1. Hf4Ir2Pd2Sn2SbAs (R3m), (11-20) surface: r²SCAN γ_surf 1.80 J m⁻²